DFT results

r2SCAN predicts that a Ga atom (bonded to 4 O; 3.21 Å from the defect) at an O vacancy holding one H (charge +1; as H on metal; the missing O was bonded to 2 In and 1 Ga; nearest metals Ga at 1.7 Å, In at 2.0 Å, In at 2.4 Å, Ga at 3.3 Å and Zn at 3.8 Å) in a-InGaZnO4 (low density, 4.75 g/cc) (remark: not checked against measurements; a learned potential made the glass; without the cell's charged background, about 0.2 eV higher per unit of positive charge; with the core hole its sign may differ) has an initial-state chemical shift of the Ga 1s binding energy from its mean in the defect-free film of -0.04 eV and an initial-state Ga 1s core-level binding energy shift relative to the same atom in the defect-free structure of 0.08 eV.